First-principles data

* Bi2Fe4O9 (Pbam): r2SCAN+U mean Bader charge on bismuth atoms 1.91 e, mean Bader charge on iron atoms 1.89 e, mean Bader charge on oxygen atoms -1.26 e
* Sc5TiAl4 (P4/mmm): r2SCAN average Bader volume per Sc atom 13.0 Å³, average Bader volume per Ti atom 25.6 Å³, average Bader volume per Al atom 26.5 Å³
* CsSnICl2 (P2_1/m): r2SCAN+rVV10 E(VB) − E(VB−1) 0.00 eV
* Sc2Ni12As7 (P-6): r2SCAN mean Bader charge on scandium atoms 1.60 e, mean Bader charge on nickel atoms 0.05 e, mean Bader charge on arsenic atoms -0.54 e
* Ho(SO4)F (Pnma): r2SCAN shifted to the HSE06 gap refractive index extrapolated to infinite wavelength 1.63, ε_inf 2.65, refractive index at a wavelength of 589 nm 1.64, birefringence in the long-wavelength limit 0.029, Δn(589 nm) 0.030, V-number 79
* Y2RuSn (P4/mmm), 119Sn Mössbauer spectrum: r2SCAN Sn IS vs. CaSnO3 or SnO2 2.12 mm/s, Mössbauer quadrupole splitting of tin 1.37 mm/s, EFG Vzz (Sn) -16.5 ×10²¹ V/m², EFG asymmetry (Sn) 0.00
* BaCd (Pm-3m): r2SCAN interband ε2 at 3 eV 3.4, interband ε2 at 5 eV 2.1
* CeZrN2Te (P2_1/m): r2SCAN enthalpy of formation -1.7 eV atom⁻¹
* Sr2Mg2Zn3 (C2/m): r2SCAN magnitude of CQ(Mg) 3.85 MHz, maximum magnesium nuclear quadrupole resonance (NQR) frequency 1.04 MHz
* C17H15N3OS (P-1): r2SCAN+rVV10 electron effective mass along an axis tilted 6 degrees from [11−1] 4.1 m_0, me* at 28° from a 5.8 m_0
* CuPaS3 (Cmcm): r2SCAN theoretical direct gap Eg,dir with spin-orbit coupling included 0.31 eV
* V3S (I-42m): r2SCAN CIELAB lightness 83, a* (CIELAB colour) 0.00, CIELAB yellow-blue coordinate b* 2, chroma C* 2
* HfCoIn (Cmcm): r2SCAN (remark: metallic, and in good metals electrons carry most of the heat) bulk modulus divided by modulus of rigidity 1.98, longitudinal sound velocity 3.97 km s⁻¹, transverse speed of sound 2.18 km s⁻¹, average sound speed v_avg 2.43 km s⁻¹, Debye temperature θD 275 K, glass limit of κ_lat 0.67 W/(m·K)
* YIr4Sn6 (I-42m): r2SCAN average interband ε₂ between 800 and 2500 nm 14
* MgSb2Te4 (R-3m): r2SCAN+rVV10 bulk modulus B 33 GPa
* CoPt5Zn4 (P4/mmm): r2SCAN volume 14 Å³/atom
* ScPd2AgGa2 (P-3m1): r2SCAN bulk modulus B 121 GPa
* ZrTeS (C2/m): r2SCAN+rVV10 mean Bader charge on zirconium atoms 1.98 e, mean Bader charge on tellurium atoms -0.86 e, mean Bader charge on sulfur atoms -1.12 e
* Sn4As3P (P4/mmm): r2SCAN bulk modulus B 74 GPa
* ScRu4Sn6 (I-42m): r2SCAN enthalpy of formation -0.3 eV atom⁻¹
* MgMo6Te6 (C2/m): HSE06 theoretical energy gap including spin-orbit interaction 0.00 eV
* ordered Mg0.5Zn1.5IrSi (P3m1): r2SCAN plasma energy 5.53 eV, root-mean-square Fermi velocity 10.4 ×10⁵ m/s, bulk resistivity × electron mean free path 17.5 ×10⁻¹⁶ Ω m², min. plasma freq. 1.58 eV, maximum plasma frequency 6.67 eV, electrical resistivity times electron mean free path (ρ·λ) for transport along the best axis 12.0 ×10⁻¹⁶ Ω m²
* Zr6FeIn2 (P-62m): r2SCAN number of electrons in occupied 5p states per In atom 2.5, centre of gravity of the occupied In 5p states with respect to the Fermi energy -2.03 eV
* Li3Tl2NiO6 (C2/m): r2SCAN+U shifted to the HSE06 gap refractive index extrapolated to infinite wavelength 2.25, ε_inf 5.06, refractive index at a wavelength of 589 nm 2.42, birefringence in the long-wavelength limit 0.236, Δn(589 nm) 0.241, lowest photon energy with direct absorption coefficient α_dir ≥ 1 μm⁻¹ 2.26 eV